Computed values

amorphous SiO2 with 4.1 OH per nm², reaction O-H* + IMe → O* and (IMe·H)* (IMe = 1,3-dimethylimidazol-2-ylidene), 1.45 nm² cell
functional: r2SCAN+rVV10
remark: one patch of a glass that a learned potential made; the reference surface relaxed to a lower form; the slab has a lower form
length of the new H-C bond in the product: 1.10 Å

amorphous InGaZnO4 generated with a cooling rate of 3 K/ps, O atom (neighbours Ga at 1.80 Å (which has 3 O), Ga at 1.87 Å (4 O), In at 2.37 Å (5 O); 2.24 Å from the defect) at an O vacancy (charge +1; the missing O was bonded to 2 In, 1 Ga and 1 Zn; nearest metals Ga at 1.6 Å, Zn at 2.0 Å, In at 2.1 Å, In at 2.5 Å and Zn at 3.3 Å)
functional: HSE06 on r2SCAN geometries
remark: not checked against measurements; a learned potential made the glass; this form is never the stable one in HSE06
isotropic ¹⁷O hyperfine coupling: -36.9 MHz
principal ¹⁷O hyperfine value (smallest in size): -24.6 MHz
principal ¹⁷O hyperfine value (middle in size): -25.2 MHz
principal ¹⁷O hyperfine value (largest in size): -60.8 MHz

Ru(0001) surface with a 1/4 ML p(2×2) oxygen adlayer in hcp hollow sites, C atom (bonded to 2 H and 2 C) of intact adsorbed EtCOOH, coverage 0.99 × 10¹⁴ cm⁻²
functional: r2SCAN ΔSCF on r2SCAN+rVV10 geometries
remark: not checked against measurements; the hole is probably overscreened in this small cell
core-level C 1s binding-energy shift (relative to C bonded to 2 H and 2 C in gaseous EtCOOH, after adding the adsorbate-free surface's work function): -0.60 eV
final-state (screening) part of the C 1s shift (relative to C bonded to 2 H and 2 C in gaseous EtCOOH, after adding the adsorbate-free surface's work function): -1.60 eV

monoclinic HfO2 (P21/c, #14), molybdenum interstitial (Mo_{i}), most stable configuration of each charge state
functional: DD-r2SCAN
remark: not checked against measurements
relaxation volume (charge +1, Fermi level at the valence band top): 17.0 Å³
relaxation volume (charge +1, Fermi level at the conduction band bottom): 18.2 Å³

polar orthorhombic Hf0.5Zr0.5O2 (space group 29) with cation-site Gd at 6.25% and compensating O vacancies on 1.56% of the O sublattice, εxx = εyy = -2% referred to the polar phase's (001) plane, this phase's own lowest-energy orientation, one SQS realization, Hf15Zr15Gd2O63
functional: r2SCAN+rVV10
remark: not checked against measurements
shortest edge of the pseudocubic cell: 4.957 Å
middle edge of the pseudocubic cell: 5.163 Å
longest edge of the pseudocubic cell: 5.290 Å

initially unpassivated, dimerized silicon (100) in the buckled p(2×2) structure, after adsorbing 1.7 bromine atoms per nm², reaction Br(g) → Br(surface), 1.18 nm² supercell
functional: HSE06//r2SCAN+rVV10
remark: r2SCAN+rVV10 missed its lab check on metals
mean reaction energy (from zero up to this coverage): -3.43 eV

Rh (Fm-3m, #225), free-standing wire, 0.98 nm across and running along [100],, 21-atom repeat unit
functional: r2SCAN
remark: magnetic here, unlike the bulk, perhaps spuriously; functionals differ widely on its moments
density of states at the Fermi level: 1.80 states/(eV atom)

surface step cyclo[CH(SiCl2)CHCHCHCH]* → (Cp)* + SiCl2* on the Ru/Si-terminated CsCl-type RuSi(110) surface
functional: r2SCAN+rVV10//rev-vdW-DF2
remark: the same calculation in rev-vdW-DF2 missed its lab check
activation barrier from the adsorbed reactant: 1.05 eV

the reaction IrHF5* → IrF5* + H* on Al/Ir-terminated IrAl(110)
functional: rev-vdW-DF2
remark: this method puts whole depositions too far uphill
reaction energy (each species adsorbed separately): -0.98 eV